According to CCSD(T)//ωB97X-D3(BJ), GeH4 + AlI3 → GeH3I + AlHI2 (gas-phase ligand exchange) (remark: not checked against measurements) has an enthalpy change of the reaction at 298 K of 68.1 kJ/mol. At the PBE0-D3(BJ) on r2SCAN+rVV10 geometries level, the reaction Si-CH3 + CH3OH → Si-OCH3 + CH4 of one molecule with one Si-CH3 bond in methyl-terminated OSG (SiCOH) with Me/Si ≈ 0.33 (Si30C10O55H30 cell) (one bond chosen as typical, d = 1.83 Å, attacked Si: O 1.61/1.62/1.64 Å, C 1.83 Å, leaving C: 3 H + 1 Si, at 110/111/112° to the bond) (remark: barely checked against measurements; the glass is a bond-switching model; probably about 0.2 eV too low, to judge by coupled cluster on molecules) shows a transition state energy ETS (referenced to the free gas and pristine glass) of 1.64 eV and a ΔE‡ relative to the molecule's lowest minimum beside the bond of 1.74 eV. According to DFT-HSE06, the Al(Si)-F(C) complex in 4H-CSi [P63mc] (4H polytype, charge +1, spin 1/2, on the hexagonal site of Si and the quasi-cubic site of C, about Cs symmetry, nucleus: Si with 3 C at 1.83 to 1.85 Å, with the most spin, mean of 2 alike) (remark: this charge is never the stable one; the isotropic part lacks core polarization) has a ²⁹Si isotropic hyperfine coupling constant of -108 MHz and a b(²⁹Si) (A∥ = a + 2b) of -32.7 MHz. At the PBEsol + non-self-consistent spin-orbit coupling on rescaled r2SCAN geometries level, a freestanding 0.49-nm-thick (111)-oriented thin film of AlNb3 [Pm-3n] (7 atomic planes, both outermost planes Al, [10-1] transport at 300 K) (remark: not checked against measurements; very sensitive to the Fermi level) shows a Sharvin conductance per width GSh/W at a Fermi-level offset of -0.2 eV of 3.90 G₀/nm, a Sharvin conductance per width GSh/W at a Fermi-level offset of -0.1 eV of 4.12 G₀/nm, a Sharvin conductance per width GSh/W at a Fermi-level offset of +0.1 eV of 2.16 G₀/nm and a Sharvin conductance per width GSh/W at a Fermi-level offset of +0.2 eV of 2.49 G₀/nm. At the DFT-r2SCAN level, B diffusion along the Σ9 (221)[1-10] symmetric tilt grain boundary in bcc Mo (remark: this method missed its lab check) shows an energy of the segregated solute minus that at its most stable site in bulk Mo of -2.94 eV. According to DFT-HSE06, the As(N)-Cd(Ga) complex in GaN (minimum-energy configuration at every charge state) (remark: the pair may not be bound; not checked against measurements) has a lowest principal value of the force dipole tensor at defect charge q = -1, Fermi level at the top of the valence band (positive when it dilates the crystal) of 29.7 eV, a middle eigenvalue of the elastic dipole tensor, charge state -1, EF at the valence band maximum (positive for lattice expansion) of 31.9 eV and a largest principal value of the elastic dipole tensor in charge state -1 with the Fermi level at the VBM (positive for lattice expansion) of 31.9 eV. At the r2SCAN+rVV10 level, a gain peak (mostly the antisymmetric C-H stretch of CH3 bonded to C) in the infrared difference spectrum (after less before, reacting groups only, field normal to the surface, 20 cm-1 line width) of the step O-H* + SiMe3(OEt) → O-SiMe2(OEt)* + CH4 on amorphous SiO2 with 4.1 OH per nm² (1.5 nm² cell) (remark: such values missed their lab check in r2SCAN+rVV10; one small patch, and a learned potential made the glass; the product may have lower forms) shows a harmonic frequency ω of 3116 1/cm. According to binary-encounter-Bethe (BEB) theory on Hartree-Fock orbitals with an ωB97M-V threshold, gaseous GeF3Br (name: bromotrifluorogermane) (remark: this method missed its lab check) has a peak total electron-impact ionisation cross-section of 8.33 Å².